We ran DFT-HSE06 on amorphous As39Ga9Se30.2Te21.8 (remark: a learned potential made the glass) and found that its calculated electronic gap not counting tail states is 1.741 eV. We ran r2SCAN+rVV10 on amorphous La46Hf38Si16 oxynitride with 6% N (remark: a learned potential made the glass) and found that its κ_min (Cahill-Pohl, 300 K) is 0.78 W/m-K, its high-temperature amorphous limit of thermal conductivity (Cahill–Pohl) is 0.85 W/m-K, its longitudinal sound velocity vl is 4.47 km s⁻¹ and its transverse sound speed cT is 2.31 km s⁻¹. We ran DFT-HSE06 on Ga on Hf's site in amorphous HfO2 (mean over sites) (remark: this method missed its lab check; a learned potential made the glass; only 1 of 6 sites gave a value) and found that its vertical level position in the gap measured from EV, charge change -1 to 0 is 0.04 eV and its unrelaxed charge transition level, energy below E_CBM, -1 → 0 in the -1 geometry is 5.68 eV. We ran DFT-r2SCAN on Si0.71Al0.29O1.719N0.09 glass (remark: a learned potential made the glass) and found that its static relative permittivity is 4.957. We ran r2SCAN with HSE06's shift on Ge20As30Te39S11 glass (remark: a learned potential made the glass) and found that its index of refraction at 1550 nm is 3.816. When Si0.88Zr0.12O0.286N1.143 glass is calculated with r2SCAN+rVV10 (remark: a learned potential made the glass), the density is 3.309 g/cc, the E-modulus is 205.599 GPa, the average number of nearest neighbors per cation is 4.238, the avg. bond length is 1.799 Å and the formation energy per atom (E_form) is -1.470 eV atom⁻¹. When amorphous Fe51Ge49 is calculated with DFT-r2SCAN (remark: a learned potential made the glass; some cells are partly ordered), the vibrational specific heat (harmonic, T = 100 K) is 0.244 J/g·K, the vibrational specific heat (harmonic, T = 150 K) is 0.308 J/g·K, the vibrational specific heat (harmonic, T = 200 K) is 0.339 J/g·K, the vibrational specific heat (harmonic, T = 250 K) is 0.356 J/g·K, the vibrational specific heat (harmonic, T = 300 K) is 0.365 J/g·K and the vibrational specific heat (harmonic, T = 400 K) is 0.376 J/g·K. We ran DFT-r2SCAN on Al0.63Hf0.2Mg0.11Si0.06O1.393N0.121 glass (remark: a learned potential made the glass) and found that its static relative permittivity is 11.439.